Within DFT (r2SCAN), triclinic Mn₃Nd₂Sb₄S₁₂ [P1̄] is found to have a bulk over shear modulus of 1.67, a longitudinal sound speed of 4.04 km/s, a transverse sound speed of 2.33 km/s, a mean sound speed of 2.58 km/s, a Debye temperature of 273 K and a minimum lattice thermal conductivity of 0.61 W/(m K).
Within DFT (r2SCAN), monoclinic Ru₂Ca₂BP₂ [C2/m] (remark: metallic, and in good metals electrons carry most of the heat) is found to have a bulk over shear modulus of 2.02, a longitudinal sound speed of 5.69 km/s, a transverse sound speed of 3.11 km/s, a mean sound speed of 3.47 km/s, a Debye temperature of 396 K and a minimum lattice thermal conductivity of 0.97 W/(m K).
orthorhombic Cu₃PdBa₄ [Pmm2] was studied in DFT (r2SCAN) (remark: metallic, and in good metals electrons carry most of the heat), where its bulk over shear modulus equals 1.95, its longitudinal sound speed equals 2.36 km/s, its transverse sound speed equals 1.30 km/s, its mean sound speed equals 1.45 km/s, its Debye temperature equals 135 K and its minimum lattice thermal conductivity equals 0.27 W/(m K).
Within r2SCAN+rVV10, Gd2SnI2 [P-3m1] is found to have a bulk over shear modulus of 1.83, a longitudinal sound speed of 2.56 km/s, a transverse sound speed of 1.44 km/s, a mean sound speed of 1.60 km/s, a Debye temperature of 144 K and a minimum lattice thermal conductivity of 0.28 W/(m K).